Calculated properties

Calculations on CoSi$_{2}$-on-CoSi$_{2}$(111) thermal ALD (Si-terminated starting surface, Co$_{2}$(CO)$_{8}$ pulse then SiH$_{2}$I$_{2}$ pulse) (doses: 10 Pa for 2 s then 100 Pa for 10 s, with 5 s purges) with a mean-field microkinetic model on r²SCAN+rVV10//rev-vdW-DF2 (worse than guessing on published processes) (remark: this model missed its lab check; growth from the precursor alone may be false; the model has no sink for the precursor's carbon, so any that stays limits growth; unlimited, CVD-like growth from an endless supply of gas, off the film's composition, with solid C favoured; not yet steady) yield a net Co growth per cycle (200 °C) of 0.17 atoms/nm² and a net Si growth per cycle (200 °C) of 0.00 atoms/nm².
With a mean-field microkinetic model on r²SCAN+rVV10//rev-vdW-DF2 (worse than guessing on published processes), we obtain for Co on Co(0001) by thermal ALD, CoCp(CO)2 pulse then O$_{3}$ pulse (doses: 10 Pa for 2 s then 100 Pa for 10 s, with 5 s purges) (remark: this model missed its lab check; the growth of metal is probably false, as such processes give oxides; the model has no sink for the precursor's carbon, so any that stays limits growth; self-limited growth, with solid Co3O4 favoured) a net Co growth per cycle (300 °C) of 3.3 atoms/nm².